DFT results

orthorhombic MgCu5In7 (space group Imm2) by r²SCAN → ρλ figure of merit along the worst transport axis 16.8 ×10⁻¹⁶ Ω m²
trigonal ordered Sr0.5Ca0.5AuGe (space group P-3m1) by r²SCAN → occupation n_5d per Au atom 9.7, centre of gravity of the occupied Au 5d states with respect to the Fermi energy -4.82 eV, occupation n_4s per Ge atom 1.7, centre of gravity of the occupied Ge 4s states with respect to the Fermi energy -8.35 eV, occupation n_4p per Ge atom 3.6, centre of gravity of the occupied Ge 4p states with respect to the Fermi energy -2.27 eV
monoclinic Ba3InGa4 (space group C2/m) by r²SCAN → L* value 75, CIELAB a* 1, CIELAB b* 4, C* (CIELAB color) 4
orthorhombic GdRu2CP (space group Cmcm) by r²SCAN → volume per atom 14.7 Å3/atom
Ca2AlMoO5 (space group Cc) by r2SCAN+U → abs(C_Q) for Mo 5.22 MHz, highest NQR transition frequency for Mo 1.54 MHz
monoclinic FeSbSe (space group P2_1/c), 57Fe Mössbauer parameters by r²SCAN → chemical isomer shift of Fe relative to metallic α-iron 0.37 mm/s, electric quadrupole splitting at the iron nucleus -0.81 mm/s, V_zz at the Fe nucleus -4.82 ×10²¹ V/m², asymmetry parameter η of the Fe EFG tensor 0.21
monoclinic Ti4NbTe8 (space group C2/m) by r2SCAN+rVV10 → minimum Ti–Te interatomic distance 2.71 angstrom, minimum Nb–Te interatomic distance 2.81 angstrom
monoclinic Tl2Cu2ThSe4 (space group C2/m) by r2SCAN+rVV10 shifted to the HSE06 gap → long-wavelength limit of the optical refractive index n_∞ 2.94, optical dielectric constant 8.65, real refractive index (589 nm) 3.39, birefringence in the long-wavelength limit 0.074, double refraction for 589 nm light 0.176, threshold energy for direct absorption of 1 per micrometer 2.03 eV